Computed values

Calculations on Ba2MoSnAs4 in P21/c, #14 with DFT-r2SCAN yield a density of 5.54 g/cm³, an energy above competing phases of 60 meV/atom, a cohesive energy of 3.83 eV/atom and a states at Fermi level of 0.20 per eV per atom. With r2SCAN+rVV10, we obtain for YCrNbO7 in P2/c a density of 3.90 g/cm³, an energy above competing phases of 82 meV/atom and a cohesive energy of 6.21 eV/atom. Calculations on In2N in P3m1, #156 with DFT-r2SCAN yield a density of 6.87 g/cm³, a cohesive energy of 3.19 eV/atom and a states at Fermi level of 0.14 per eV per atom. Calculations on ThGaSi in P-6m2 with DFT-r2SCAN yield a density of 8.54 g/cm³, an energy above competing phases of 54 meV/atom, a cohesive energy of 5.11 eV/atom and a states at Fermi level of 0.94 per eV per atom. With r2SCAN+rVV10, we obtain for GaO in Pnma, #62 a density of 5.86 g/cm³, an energy above competing phases of 66 meV/atom and a cohesive energy of 4.67 eV/atom. Calculations on Cu3AlO6 in Pmma with DFT-r2SCAN yield a density of 5.41 g/cm³, an energy above competing phases of 70 meV/atom, a cohesive energy of 4.46 eV/atom and a states at Fermi level of 0.10 per eV per atom. With r2SCAN+rVV10, we obtain for NaHgAs in P21/m, #11 a density of 6.38 g/cm³, an energy above competing phases of 37 meV/atom and a cohesive energy of 1.95 eV/atom. With r2SCAN+rVV10, we obtain for Ta2SbO7 in Cc a density of 8.16 g/cm³, an energy above competing phases of 16 meV/atom and a cohesive energy of 6.59 eV/atom. Calculations on TiMo2In in P42/mmc, #131 with DFT-r2SCAN yield a density of 8.72 g/cm³, an energy above competing phases of 203 meV/atom, a cohesive energy of 4.57 eV/atom and a states at Fermi level of 0.90 per eV per atom. Calculations on BaTa5Ni3 in Cmme with DFT-r2SCAN yield a density of 10.19 g/cm³, an energy above competing phases of 396 meV/atom, a cohesive energy of 6.03 eV/atom and a states at Fermi level of 1.01 per eV per atom. Calculations on NaGaCr2O4 in P-3m1, #164 with r2SCAN+U yield a density of 5.04 g/cm³, an energy above competing phases of 56 meV/atom and a states at Fermi level of 0.03 per eV per atom. Calculations on TiFeAs2 in P-3m1, #164 with DFT-r2SCAN yield a density of 5.62 g/cm³, an energy above competing phases of 226 meV/atom, a cohesive energy of 4.13 eV/atom and a states at Fermi level of 0.49 per eV per atom. With DFT-r2SCAN, we obtain for CaLa2IrO6 in P-1 a density of 7.32 g/cm³, an energy above competing phases of 15 meV/atom and a cohesive energy of 6.21 eV/atom. With DFT-r2SCAN, we obtain for half-Heusler LaPdBi a density of 9.09 g/cm³ and a cohesive energy of 4.54 eV/atom. With r2SCAN+rVV10, we obtain for WP2Se7 in C2 a density of 4.95 g/cm³, an energy above competing phases of 42 meV/atom and a cohesive energy of 3.62 eV/atom. Calculations on Sn3Bi2 in R-3m with r2SCAN+rVV10 yield a density of 8.28 g/cm³, an energy above competing phases of 69 meV/atom, a cohesive energy of 3.03 eV/atom and a states at Fermi level of 0.42 per eV per atom.